Calculated properties

## H/Si(001)-(2×1) (fully covered apart from the reacting sites), band of the antisymmetric Si-H stretch of SiH3 bonded to Ge (2 modes per cell) at the reacting site after the step SiH3CH3(g) → SiH3* + CH3* (at the two atoms of one dimer (bare Si and bare Ge)), 2.4 nm² per periodic cell
rev-vdW-DF2 results
remark: not checked against measurements; the product may have lower forms
I<sub>IR</sub> per cell (E ⊥ surface): 2.6 km/mol

## CoSi [P213], free-standing 0.62 nm thick (110) film, 12 atomic layers, both faces Si-terminated and cut 0.58 Å above the next Co/Si layer, with 3.7 N atoms/nm² adsorbed in an ordered layer on the top face, 300 K, current along [001], by projection on atomic spheres
r2SCAN meta-GGA results
remark: magnetic here, unlike the bulk, perhaps spuriously; functionals differ widely on its moments; the adsorbed layer is unstable against desorbing as molecules
fraction of the ballistic conductance carried by the adsorbed N atoms: 3.9 %
ballistic conductance projected onto layer 1 from the top (Si), normalised to the total: 1.8 %
relative contribution of atomic layer 2 from the top (cobalt and silicon) to the ballistic conductance: 12.1 %
ballistic conductance projected onto layer 3 from the top (Co), normalised to the total: 8.5 %
ballistic conductance projected onto layer 4 from the top (Co), normalised to the total: 11.3 %
relative contribution of atomic layer 5 from the top (cobalt and silicon) to the ballistic conductance: 9.9 %